Calculated properties

VBe4 (I4/mmm); DFT (r2SCAN); mean atomic volume 9 Å3/atom
Nb₅₄F (niobium fluoride) (P4̄m2, no. 115), no spin; DFT (r2SCAN); mean atomic volume 18 Å3/atom